First-principles data

| Formula | Symmetry | Case | Theory | Remark | Result |
|---|---|---|---|---|---|
| adsorbate-free Ru(0001) surface | - | ordered monolayer of the alcohol C12H26O (R-OH → RO* + ½ H2, R = dodecyl), packing density 3.97 molecules/nm², 1 per supercell | rev-vdW-DF2 | - | tail gauche bond count 0 per cell; mean number of adsorbate–substrate bonds 3 per molecule; mean bonding distance between oxygen in the molecule and ruthenium in the surface 2.17 Å |
| amorphous oxide with a metal composition of In:Ga:Zn = 4:2:3 | - | Zn atom (bonded to 4 O; 3.46 Å from the defect) at an O vacancy (charge 0; the missing O was bonded to 2 In, 1 Ga and 1 Zn; nearest metals In at 1.7 Å, Zn at 1.9 Å, In at 2.5 Å, Ga at 2.6 Å and Zn at 3.5 Å) | LAK on r2SCAN geometries | such values missed their lab check; a learned potential made the glass; it may ionize in a larger cell | C_Q(⁶⁷Zn) 33.9 MHz |
| the 180° domain wall on (11-20) in wurtzite Al0.792Sc0.208N | - | the armchair inversion boundary, one random arrangement of 240 sites | PBEsol on r2SCAN+rVV10 geometries | not checked against measurements | domain wall energy 241 mJ/m²; average domain wall migration barrier per unit area for a one-step advance of a flat wall 200 mJ/m² |
| polar orthorhombic (Pca21) HfO2 with Ce on 6.25% of the cation sites, with the dopants filling adjacent cation planes in turn, normal to the polar phase's c axis | - | stress-free, Hf30Ce2O64 cell | r2SCAN+rVV10 | - | mean Z* of Ce 5.46 e; mean Z* of Hf 5.24 e; mean Z* of O -2.63 e |
| ZrO₂ (polar orthorhombic, Pca2_1) co-doped with La on 6.25% and Ce on 3.12% of cation sites, with charge-compensating vacancies on 1.56% of the O sublattice | - | zero pressure, single Zr₂₉La₂CeO₆₃ SQS realization, uniform (no nucleation or domain walls) switching through the tetragonal phase | r2SCAN+rVV10 | this method missed its lab check; real films switch at far lower fields | intrinsic coercive field from the maximum slope of the switching path, forward 7.1 MV/cm; intrinsic coercive field for backward switching, from the steepest slope of the energy path 4.6 MV/cm |
| zinc-blende SiGe | F-43m | B on Si's site next to a vacancy of Si, an ordered alloy, in its lowest form at each charge | hybrid DFT (HSE06) | the spin is unsure; not checked against measurements | ΔE_form at ε_vol = -1.5% (hydrostatic), q = -1, EF at VBM -215 meV; ΔE_form at ε_vol = +1.5% (hydrostatic), q = -1, EF at VBM 189 meV; formation energy relative to the unstrained crystal at -2% biaxial strain in the (001) plane, most stable orientation, defect charge -1, Fermi energy at the valence band edge -565 meV; formation energy relative to the unstrained crystal at +2% biaxial strain in the (001) plane, most stable orientation, defect charge -1, Fermi energy at the valence band edge 58 meV; ΔE_form (-1% strain, uniaxial stress ∥ [110], q = -1, EF at VBM, most stable orientation) -178 meV; ΔE_form (+1% strain, uniaxial stress ∥ [110], q = -1, EF at VBM, most stable orientation) 19 meV |
| Si | Fd3̄m, no. 227 | silicon recoil atom, PKA coordinated by 4 Si, 144-atom supercell, 0 K, recoil direction [0.77 -1 0.16], 43° from the direction to a bonded neighbor, impact parameter 0.7 Å with the Si atom 3.8 Å ahead, single trajectory, PKA energy 14.3 eV | r2SCAN molecular dynamics | - | distance of the primary knock-on atom (PKA) from its initial position at 38.06 fs 2.67 Å; distance of the primary knock-on atom (PKA) from its initial position at 57.57 fs 3.30 Å; distance of the primary knock-on atom (PKA) from its initial position at 84.37 fs 3.82 Å |
| second transition state for H₂SO₄-assisted hydrolysis of the Si–O bond in the SiO₂ cluster model Si(OH)₂F-OSi(OH)₃ in aqueous solution | - | 3 further explicit waters, etchant at 1 mol/L, its parts already together, associative path; at this point: H transfer | B3LYP-D4/C-PCM | - | Si–O(leaving group) distance 1.749 Å; imaginary frequency magnitude 375 cm⁻¹ |
| exchange reaction C₄H₆O₆ + [Ge(OH)₅]⁻ ⇌ H₂O + [Ge(C₄H₄O₆)(OH)₃(H₂O)]⁻ in aq. solution | - | ligand, in any protonation state: L-tartrate | ωB97M-V/C-PCM//B3LYP-D4 with no outer waters | not checked against measurements, and ωB97M-V/SMD's mean absolute error on binding constants is 8.1 log units | log K at 25 °C 11.4 |
| gaseous GeCl2(OH2) | - | name: aquadichlorogermanium | CCSD(T)//ωB97X-D3(BJ) | not checked against measurements | VIE 9.99 eV; adiabatic ionization energy (AIE) 9.13 eV; adiabatic electron affinity (anion is a weakly bound complex of fragments) 1.38 eV; VDE (anion optimizes to a loose complex of fragments) 2.09 eV |
| amorphous SiO₂ (4.1 OH/nm²) | - | etch step (*O)3Si(OH) + H2O(g) + H2O(g) → (*O)2Si(OH)2 + *OH + H2O(g) (H2O breaking the Si-O back bond, with a second H2O as the proton's relay), site with one Si atom initially bonded to four O atoms (1.59, 1.61, 1.64, 1.65 Å), 1.45 nm² surface cell | transition-state theory on rev-vdW-DF2//r2SCAN+rVV10 | r2SCAN+rVV10 missed its lab check on barriers; a higher saddle may lie on the way; one patch of a glass that a learned potential made; one site of one small amorphous model; the surface is metastable, as it has a lower form | log10 of the rate coefficient in s⁻¹ for crossing the activation barrier from the adsorbed state, 25 °C -10.0; log10 of the rate coefficient in s⁻¹ for crossing the activation barrier from the adsorbed state, 250 °C -0.9; log10 of the rate coefficient in s⁻¹ for crossing the activation barrier from the adsorbed state, 600 °C 3.8 |
| zinc-blende AlAs | F-43m | In on Al's site, neutral, 1e20 defects/cm³ | HSE06 (partly with r2SCAN force constants) + T-matrix and Boltzmann transport | the same calculation in r2SCAN missed its lab check | mean phonon-defect scattering rate τ⁻¹ at a frequency of 0.5 THz 0.025 ns⁻¹; mean phonon-defect scattering rate τ⁻¹ at a frequency of 1 THz 0.66 ns⁻¹; mean phonon-defect scattering rate τ⁻¹ at a frequency of 1.5 THz 10 ns⁻¹; mean phonon-defect scattering rate τ⁻¹ at a frequency of 2 THz 170 ns⁻¹; mean phonon-defect scattering rate τ⁻¹ at a frequency of 3 THz 46 ns⁻¹; mean phonon-defect scattering rate τ⁻¹ at a frequency of 4 THz 39 ns⁻¹ |